Simulation summary

With PET-OMAD-S+D3(BJ) (machine-learned potential), we obtain for Ca$_2$CdIBr$_5$ [Cm] (+1.2% uniaxial strain along [010]) a total energy per atom referenced to zero strain of 0.475 meV atom⁻¹ and a σ$_{uniaxial}$ (tensile > 0) of 0.423 GPa.

Calculations on ZrZnBi [I4/mmm] with PET-OMat-S (machine-learned potential) yield a B$_0$ of 61 GPa.

With DFT (LDA), we obtain for lithium aluminum disulfide (LiAlS$_2$) [I$\bar{4}$2d] a softest optical mode frequency at q = 0 (negative if unstable) of 124.7 cm-1.

Calculations on Ta$_4$WMo [P4/mmm] with SCAN yield an electronic density of states near the Fermi level (within about 0.2 eV) of 0.955 states/eV per atom.

With PET-OMat-S (machine-learned potential), we obtain for Sc3AuGa2 [P4/mmm] (remark: without LO-TO splitting) a maximum zone-center phonon frequency (no LO-TO splitting) of 221 cm-1.

Calculations on Sn5C3 [R3m] with DFT (r2SCAN) yield an electronic density of states near the Fermi level (within about 0.2 eV) of 0.194 states/eV per atom.

With PET-OMat-S (machine-learned potential), we obtain for CaIrGe3 [I4mm] (remark: without LO-TO splitting) a maximum zone-center phonon frequency (no LO-TO splitting) of 241 cm-1.

Calculations on NaH$_3$N$_3$C$_3$O$_3$Cl [R3m] with DFT (PBEsol) yield a total (electronic + ionic) dielectric constant of 4.3.